Computed values

Q: What does B3LYP-D4/C-PCM give for the seventh transition state in the aqueous cleavage of the Ge-O bond of GeCl3-OGeH3 (a cluster model of GeO2) by H2O2 (keeping its O-O bond) (3 further explicit waters, etchant at 1 mol/L, associative path; at this point: Ge-O breaks)?
A: The germanium–oxygen separation along the bond to the leaving group is 3.326 Å and the unsigned wavenumber of the imaginary mode is 42 cm^-1.

Q: What does PBE0-D3(BJ) give for gaseous Ge(OSiMe3)4?
A: The d(Ge-O), centre to ligand is 1.736 Å, the partial charge on the central Ge from IAO population analysis is 1.66 e and the Bader charge of the central Ge atom is 2.56 e.

Task: estimate the B3LYP-D4/C-PCM result for intermediate 1 in the scission of the Ge-O bond of GeO2 (cluster model Ge(OH)F2-OGe(OH)3) by HCl in an aqueous medium (3 further explicit waters, etchant at 1 mol/L, its parts already together, associative path; at this point: adduct).
Answer: germanium–oxygen separation along the bond to the leaving group 1.793 Å, germanium–chlorine distance in the new bond 2.188 Å and angle of the new bond relative to the bond to the leaving group 117 degrees

Task: estimate the B3LYP-D4/C-PCM result for the first transition state in the aqueous cleavage of the Ge-O bond of Ge(OH)3-OSiH3 (a cluster model of SiGe's oxide) by F⁻ (3 further explicit waters, etchant at 1 mol/L, associative path; at this point: Ge-F forms).
Answer: germanium–oxygen separation along the bond to the leaving group 1.796 Å, unsigned wavenumber of the imaginary mode 107 cm^-1, germanium–fluorine separation along the forming bond 2.457 Å and angle between the incoming and leaving groups at the reaction center 173 degrees

Task: estimate the ωB97X-D3(BJ) result for gaseous Ge(OH)4 (name: tetrahydroxygermane).
Answer: distance from central Ge to ligand O 1.757 Å, smallest oxygen–germanium–oxygen angle 106 degrees and largest angle subtended at Ge by two O atoms 116 degrees

Task: estimate the B3LYP-D4/C-PCM result for the second intermediate in the aqueous cleavage of the Ge-O bond of Ge(OH)2F-OGe(OH)3 (a cluster model of GeO2) by F⁻ (3 further explicit waters, etchant at 1 mol/L, associative path; at this point: adduct).
Answer: germanium–oxygen separation along the bond to the leaving group 1.856 Å

Task: estimate the B3LYP-D4/C-PCM result for the second intermediate in the aqueous cleavage of the Ge-O bond of GeCl(OH)2-OGeH3 (a cluster model of GeO2) by acid hydrolysis with H3O⁺ (3 further explicit waters, etchant at 1 mol/L, associative path; at this point: adduct).
Answer: germanium–oxygen separation along the bond to the leaving group 1.963 Å

Q: What does B3LYP-D4/C-PCM give for the third transition state in the aqueous cleavage of the Ge-O bond of Ge(OH)2F-OGe(OH)3 (a cluster model of GeO2) by HF2⁻ (3 further explicit waters, etchant at 1 mol/L, associative path; at this point: H transfer)?
A: The germanium–oxygen separation along the bond to the leaving group is 1.956 Å and the unsigned wavenumber of the imaginary mode is 481 cm^-1.

Task: estimate the ωB97X-D3(BJ) result for the protonolysis reaction GeCl4(g) + CH3OH(g) → GeCl3OCH3(g) + HCl(g).
Answer: r(Ge–O) for the bond formed in the first product 1.74 Å, Mayer bond order between the newly bonded Ge and O atoms in the first product 1.12, partial atomic charge (Hirshfeld) on Ge in product 1 0.48 e, new H–Cl bond length in the second product 1.28 Å and Mayer bond order of the new H-Cl bond in the second product 0.99

Task: estimate the B3LYP-D4/C-PCM result for the fourth transition state in the aqueous cleavage of the Ge-O bond of Ge(OH)3-OGeH3 (a cluster model of GeO2) by water (3 further explicit waters, in pure water, associative path; at this point: Ge-O breaks).
Answer: germanium–oxygen separation along the bond to the leaving group 2.375 Å and unsigned wavenumber of the imaginary mode 74 cm^-1

Task: estimate the B3LYP-D4/C-PCM result for the first transition state in the aqueous cleavage of the Ge-O bond of Ge(OH)3-OSiH3 (a cluster model of SiGe's oxide) by NH2OH (by its O) (3 further explicit waters, etchant at 1 mol/L, associative path; at this point: Ge-O forms).
Answer: germanium–oxygen separation along the bond to the leaving group 1.792 Å, unsigned wavenumber of the imaginary mode 56 cm^-1, germanium–oxygen separation along the forming bond 2.718 Å and angle between the incoming and leaving groups at the reaction center 74 degrees

Q: What does B3LYP-D4/C-PCM give for the fourth transition state in the aqueous cleavage of the Ge-O bond of Ge(OH)3-OGe(OH)3 (a cluster model of GeO2) by NH3 (3 further explicit waters, etchant at 1 mol/L, associative path; at this point: Ge-O breaks)?
A: The germanium–oxygen separation along the bond to the leaving group is 2.624 Å and the unsigned wavenumber of the imaginary mode is 45 cm^-1.